DFT-r2SCAN predicts that oxygen vacancy containing a single hydrogen atom, low-density amorphous InGaZnO₄, 5.53 g/cc (charge 0, with H bonded to In at 1.80 Å, In at 2.04 Å, and 2.82 Å from the nearest O) (remark: a learned potential made the glass) has a net Bader charge of H of -0.43 e.
DFT-r2SCAN gives the V_O+H complex in a-InGaO with In:Ga = 1:5 (charge 0, with H bonded to Ga at 1.61 Å, Ga at 1.75 Å, and 2.38 Å from the nearest O) (remark: a learned potential made the glass) a net Bader charge of H of -0.44 e.
DFT-r2SCAN predicts that an added hydrogen atom in amorphous Ru₅₀Ta₅₀ (in one cell, at the most stable site, with nearby atoms Ta 1.95, Ta 1.97, Ta 1.98, Ta 2.08 Å away) (remark: a learned potential made the glass) has a q_Bader(H) of -0.68 e, an approximate partial volume of H of 1.9 Å^3 and a largest single-atom displacement in the host matrix (species: Ta) of 0.09 Å.
DFT-r2SCAN predicts that an O vacancy holding one H in amorphous In-Ga-Zn oxide (In:Ga:Zn = 1:2:1) (charge 0, with H bonded to Ga at 1.63 Å, In at 2.29 Å, In at 2.31 Å, and 2.56 Å from the nearest O) (remark: a learned potential made the glass) has a net Bader charge of H of -0.48 e.
DFT-r2SCAN gives hydrogen interstitial (H_i) in a-In-Ga-Zn-O with In:Ga:Zn = 1:3:6 (charge 0, with H bonded to Zn at 1.70 Å, In at 2.30 Å, and 2.31 Å from the nearest O) (remark: a learned potential made the glass) a net Bader charge of H of -0.20 e.
DFT-r2SCAN gives one H atom captured in an O vacancy in a-InGaZnO_x (In:Ga:Zn = 1:4:1) (charge 0, with H bonded to Ga at 1.68 Å, In at 2.02 Å, and 2.60 Å from the nearest O) (remark: a learned potential made the glass) a net Bader charge of H of -0.44 e.
DFT-r2SCAN predicts that interstitial hydrogen in amorphous gallium zinc oxide (Ga:Zn = 1:5) (charge 0, with H bonded to Zn at 1.82 Å, Zn at 1.84 Å, and 2.49 Å from the nearest O) (remark: a learned potential made the glass) has a net Bader charge of H of -0.23 e.
DFT-r2SCAN gives H interstitial migration in hexagonal V₂AlC in P6₃/mmc, No. 194 (at the highest saddle for diffusion within the (001) plane, H next to 1 Al and 2 V) a H Bader charge of -0.87 e and a Bader atomic volume of hydrogen of 5.8 Å^3.
DFT-r2SCAN gives H interstitial migration in orthorhombic MoN in Pnma, No. 62 (at the highest saddle for diffusion along [010], H next to 1 N, host N displaced off the lattice sites) a H Bader charge of 0.16 e and a Bader atomic volume of hydrogen of 1.9 Å^3.
DFT-r2SCAN predicts that (0001) cleavage through a layer of interstitial H in hexagonal SiC in P6₃mc, No. 186 (4H polytype, 24.4 H per nm² or 2 per primitive cell of the plane, neutral cell, cut between atomic planes 1.89 Å apart, with Si outermost on one side and C on the other, with H in the crystal before cleaving) (remark: the guests by themselves already part the crystal) has a Bader charge on H (lower of 2 distinct values) of -0.67 e, a higher of the 2 distinct H Bader charges of 0.02 e, a shortest H-C interatomic distance of 1.101 Å, a length increase ΔL perpendicular to the sheet of 3.12 Å and a shortest H-Si interatomic distance of 1.493 Å.
DFT-r2SCAN predicts that an extra H atom in amorphous Ni50Zr50 (in one cell, at the most stable site, with nearby atoms Zr 2.05, Zr 2.08, Zr 2.10, Zr 2.19 Å away) (remark: a learned potential made the glass) has a q_Bader(H) of -0.77 e, an approximate partial volume of H of 1.3 Å^3 and a largest single-atom displacement in the host matrix (species: Ni) of 0.08 Å.
DFT-r2SCAN gives an added hydrogen atom in amorphous Pd₇₈Cu₆Si₁₆ (in one cell, at the most stable site, with nearby atoms Pd 1.80, Pd 1.84, Pd 1.92, Pd 1.99 Å away) (remark: a learned potential made the glass) a q_Bader(H) of -0.07 e, an approximate partial volume of H of 2.6 Å^3 and a largest single-atom displacement in the host matrix (species: Pd) of 0.05 Å.
DFT-r2SCAN predicts that an extra H atom in amorphous W2N (in one cell, at the most stable site, with nearby atoms W 1.85, W 1.88, W 1.94 Å away) (remark: a learned potential made the glass) has a q_Bader(H) of -0.41 e, an approximate partial volume of H of 2.8 Å^3 and a largest single-atom displacement in the host matrix (species: N) of 1.43 Å.
DFT-r2SCAN gives (0001) cleavage through a layer of interstitial H in hexagonal Ru in P6₃/mmc, No. 194 (3.95 H per nm² or 1 per 4 primitive cells of the plane, neutral cell, cut between atomic planes 2.13 Å apart, with H on the relaxed surface after cleaving) a H Bader charge of -0.28 e, a shortest H-Ru interatomic distance of 1.894 Å and a height of hydrogen relative to the outermost substrate atom of 1.07 Å.
DFT-r2SCAN predicts that H interstitial migration in cubic TiC in Fm-3m, No. 225 (at the highest saddle for diffusion in three dimensions, H next to 4 C and 4 Ti) has a H Bader charge of -0.10 e and a Bader atomic volume of hydrogen of 2.6 Å^3.
DFT-r2SCAN predicts that the V_O+H complex in a-InGaO with In:Ga = 1:1 (charge 0, with H bonded to In at 1.85 Å, In at 1.94 Å, and 2.70 Å from the nearest O) (remark: a learned potential made the glass) has a net Bader charge of H of -0.43 e.
DFT-r2SCAN predicts that interstitial H in amorphous In-Ga-Zn oxide (In:Ga:Zn = 5:1:6) (charge 0, with H bonded to Zn at 1.72 Å, Zn at 1.79 Å, and 2.58 Å from the nearest O) (remark: a learned potential made the glass) has a net Bader charge of H of -0.29 e.
DFT-r2SCAN gives H interstitial at the (0001) I2 stacking fault in hexagonal CdSe in P6₃mc, No. 186 (charge +1) a net atomic charge of H from Bader analysis, lowest-energy site in the fault of -0.09 e, a shortest interatomic distance from H at its lowest-energy position in the fault of 1.469 Å, a Bader charge of H far from the fault of -0.09 e and a shortest interatomic distance to H at a site far from the fault of 1.469 Å.
DFT-r2SCAN predicts that hydrogen interstitial (H_i) in a-In-Ga-Zn-O with In:Ga:Zn = 1:1:4 (charge 0, with H bonded to Zn at 1.72 Å, Zn at 1.76 Å, and 2.41 Å from the nearest O) (remark: a learned potential made the glass) has a net Bader charge of H of -0.22 e.
DFT-r2SCAN gives an added hydrogen atom in amorphous MoN (in one cell, at the highest saddle of the easiest endless path, with nearby atoms Mo 1.70, Mo 1.76, Mo 1.78, N 1.92 Å away) (remark: a learned potential made the glass) a q_Bader(H) of -0.41 e, an approximate partial volume of H of 4.3 Å^3 and a largest single-atom displacement in the host matrix (species: Mo) of 0.16 Å.
DFT-r2SCAN predicts that H at an interstitial site in trigonal Ta₂C in P-3m1, No. 164 (another low site, H next to 6 Ta and 2 C, 2.17 Å from the nearest ideal Ta site) has a H Bader charge of -0.61 e and a Bader atomic volume of hydrogen of 4.6 Å^3.
DFT-r2SCAN gives H interstitial at the (0001) I2 stacking fault in hexagonal GaN in P6₃mc, No. 186 (charge +1) a net atomic charge of H from Bader analysis, lowest-energy site in the fault of 0.24 e, a shortest interatomic distance from H at its lowest-energy position in the fault of 1.009 Å, a Bader charge of H far from the fault of 0.24 e and a shortest interatomic distance to H at a site far from the fault of 1.008 Å.
DFT-r2SCAN gives one H atom captured by the Rh monovacancy in orthorhombic RhSi in Pnma, No. 62 (H next to 1 Rh and 1 Si) a H Bader charge of -0.38 e and a Bader atomic volume of hydrogen of 5.2 Å^3.
DFT-r2SCAN gives the V_O+H complex in a-InGaO with In:Ga = 1:2 (charge 0, with H bonded to In at 1.93 Å, In at 2.03 Å, and 2.77 Å from the nearest O) (remark: a learned potential made the glass) a net Bader charge of H of -0.44 e.